Simulation summary

tetragonal Ni2CuIn4 intermetallic (space group No. 139) by r²SCAN+rVV10 => average volume per atom 17.2 Å³/atom
tetragonal KInTe2 (potassium indium telluride) (space group No. 119) by GGA-PBEsol => formation energy per atom -0.61 eV/atom
orthorhombic Hf2ZrVN4 (hafnium zirconium vanadium nitride) (space group No. 47) by GGA-PBEsol => formation energy per atom -1.74 eV/atom
MoNbCu3Al3 (space group P4mm) by HSE => theoretical Eg 0.00 eV
Ba2Sb2O5 (space group P21/c) by LDA => average volume per atom 16.7 Å³/atom
rhombohedral BaSb2Al2O7 (space group No. 155), under uniaxial strain of -2.4% in the [11-20] direction by HSE => theoretical Eg 4.41 eV
SrZnGa (space group P63/mmc) by PET-OMat-S (machine-learned potential) => B0 35 GPa
tetragonal MgAg2Sn intermetallic (space group No. 123) by WC => average volume per atom 19.2 Å³/atom
Ti2HgI2Br2 (space group C2/m) by LDA => formation energy per atom -1.07 eV/atom
cubic Mn2FePb intermetallic (space group No. 216) by GGA-PBEsol (remark: not the ground state) => formation energy per atom 0.53 eV/atom
trigonal Hf2N2S (space group No. 164) by r²SCAN => average volume per atom 14.1 Å³/atom
Al2B3N5 (space group Imm2), at 9 GPa by HSE => theoretical minimum direct energy gap 4.621 eV
tetragonal Ag2CaO4 (silver calcium oxide) (space group No. 88) by r²SCAN => volumetric mass density 5.990 g/cm³, mean nearest-neighbour (NN) spacing 2.064 Å, a-axis length 5.939 Å, c-axis length 10.06 Å, mean bond length between the Ca site and its 8 nearest neighbours 2.482 Å
tetragonal Ni4AuGa3 intermetallic (space group No. 123) by SevenNet-l3i5 (machine-learned potential) => average volume per atom 13.0 Å³/atom
Ba2AuAs (space group R-3m) by r²SCAN => total-energy difference E − E_Fm-3m 40.22 meV atom⁻¹
orthorhombic YScB4 (yttrium scandium boride) (space group No. 47), m/n superlattice, m = 1, n = 1 by r²SCAN => formation energy per atom -0.75 eV/atom
hexagonal ScAuO2 (scandium gold oxide) (space group No. 194), (0001) in-plane biaxial strain of +0.5% by GGA-PBEsol => a-axis length 3.229 Å, c-axis length 12.09 Å, volumetric mass density 8.333 g/cm³, mean nearest-neighbour (NN) spacing 2.053 Å, distance from gold to the closest atom in its first coordination shell 2.034 Å, longest Au–neighbour distance in the first coordination sphere 2.034 Å
tetragonal HfAu2 intermetallic (space group No. 139) by BLYP => average volume per atom 19.8 Å³/atom
cubic ZrFeRhGa intermetallic (space group No. 216), (001) in-plane biaxial strain of +1.5% by GGA-PBEsol (remark: without LO-TO splitting) => highest-frequency Γ mode without LO–TO splitting 225 cm⁻¹
CsLiHgF6 (space group P312) by PET-MAD-S 1.6 (machine-learned potential) => formation energy per atom -1.96 eV/atom
monoclinic Ga4NP2As (space group No. 8) by HSE => theoretical Eg 0.42 eV
Sr3AuN (space group Pm-3m) by optB88-vdW => theoretical Eg 0.00 eV
trigonal HfSnS4 (hafnium tin sulfide) (space group No. 164), (0001) in-plane biaxial strain of +1.5% by LDA => energy relative to the unstrained structure 4.681 meV atom⁻¹, mean in-plane stress (negative in compression) 2.402 GPa
Pt2CuZn (space group Pmm2) by r²SCAN => a-axis length 2.740 Å, cell parameter along the b axis 3.799 Å, c-axis length 5.376 Å, volumetric mass density 15.41 g/cm³, mean nearest-neighbour (NN) spacing 2.597 Å
orthorhombic NaIn2I3 (sodium indium iodide) (space group No. 71) by SCAN+rVV10 => average volume per atom 38.4 Å³/atom
tetragonal TaRh2Al intermetallic (space group No. 123) by r²SCAN+rVV10 => near-Fermi-level density of states (DOS, window half-width ≈ 0.2 eV) 0.474 states/eV per atom, Fermi-surface average of vF 6.240 10⁵ m/s
K2HgSiSe4 (space group I-42m), +2.4% uniaxial strain along [001] by GGA-PBEsol => theoretical Eg 1.69 eV
orthorhombic ordered Ga0.5Al0.5P0.5Sb0.5 (space group No. 25) by HSE => theoretical Eg 0.98 eV
tetragonal BaIn2Ga2 intermetallic (space group No. 139) by AM05 (remark: without LO-TO splitting) => highest-frequency Γ mode without LO–TO splitting 215 cm⁻¹
rhombohedral ThOsH6 (thorium osmium hydride) (space group No. 166), (10-10) biaxial strain, ε∥ = +3%, ε⊥ = 0 by GGA-PBEsol => energy relative to the unstrained structure 11.10 meV atom⁻¹, mean in-plane stress (negative in compression) 6.690 GPa
BaLa2O4 (space group Fd-3m) by r²SCAN+D3(BJ)-ATM => formation energy per atom -3.44 eV/atom
rhombohedral AlBN2 (space group No. 160), 3 GPa by mBJ => theoretical Eg 4.66 eV